First-principles data

DFT-PBEsol run on ScHfB4 (Immm), (101) surface finished: surface energy = 3.54 J/m²
DFT-HSE06 run on As4Os (P21/c, #14) finished: calculated least direct gap = 0.86 eV